Ti2HgI2Br2 (space group C2/m) was studied in hybrid DFT (HSE06) (remark: doubtful: it includes the strain energy of another functional's geometry), where its mixing energy relative to Ti₂HgBr₄ and Ti₂HgI₄ in the C2/m structure equals 6.021 meV atom⁻¹.